Simulation summary

Crystal & Symmetry & System & Functional & Remark & Result \\
\hline
Ni5Cu2Au2 & Immm & +2% biaxial strain in the (001) plane & DFT-PBEsol & - & calculated band gap 0.0 eV \\
M'-type LuTaO$_4$ & - & (010) biaxial strain, ε$_∥$ = +1.5%, ε$_⊥$ = 0 & DFT-PBEsol & - & mean electron effective mass 1.97 m_e \\
monoclinic K$_2$TeBr$_4$I$_2$ & C2/m & (010) biaxial strain, ε = -2% & DFT-PBEsol & doubtful & mean electron effective mass 0.46 m_e \\
monoclinic Sr$_2$CdGeN & P2$_1$/m & - & r2SCAN+D3(BJ) & - & volume 25 Å³/atom \\
monoclinic Cd$_2$HgSe$_2$Te & Cm & - & hybrid DFT (HSE06) & - & formation energy -0.6 eV/atom \\
triclinic C$_7$H$_7$BrO$_4$ & P$\bar{1}$ & - & r2SCAN+D3(BJ) & - & calculated band gap 2.9 eV \\
orthorhombic Bi$_2$O$_2$S & Pnnm & - & DFT (r2SCAN) & doubtful: the cell may not be fully relaxed & volume 18 Å³/atom \\
orthorhombic MnAu$_5$ & Amm2 & - & PET-OMat-S (machine-learned potential) & - & bulk modulus 126 GPa \\
tetragonal UPt$_5$Al$_2$ & I4/mmm & - & r2SCAN-L & - & calculated band gap 0.0 eV \\
Sc3In5 & Cmmm & - & hybrid DFT (HSE06) & - & volume 23 Å³/atom \\
Y2TaNb3Ge4 & C222 & - & DFT-PBEsol & - & formation energy -0.6 eV/atom \\
cubic CaGeS$_2$ & Fd$\bar{3}$m & - & DFT (r2SCAN) & - & volume 22 Å³/atom \\